Calculated properties

With r2SCAN meta-GGA, we obtain for an O atom (bonded to 2 Ga and 2 Zn; 2.88 Å from the defect) at interstitial H (charge -1; as H on metal; nearest metals Ga at 1.6 Å, Ga at 2.6 Å, Ga at 2.7 Å, Ga at 2.8 Å and Zn at 2.9 Å) in amorphous Ga-Zn oxide (Ga:Zn = 5:1) (remark: not checked against measurements; a learned potential made the glass; usually not the lowest form at this charge; without the cell's charged background, about 0.2 eV higher per unit of positive charge; with the core hole its sign may differ) an initial-state O 1s core-level binding energy shift relative to the O average in the defect-free film of 0.77 eV and an initial-state contribution to the O 1s binding energy shift, referenced to the same atom with no defect present of 0.64 eV.

With ωB97X-V, we obtain for the product complex of the gas-phase protonolysis Co(CH2CHCH2)(CO)3 + CH3CH(CH3)OH → Co(CH3CH(CH3)O)(CO)3 + CH3CHCH2 (in the singlet electronic state) a d(H–C) for the bond formed by the reaction of 1.10 Å and a hydrogen-carbon bond order from Mayer analysis for the bond that the reaction forms of 0.95.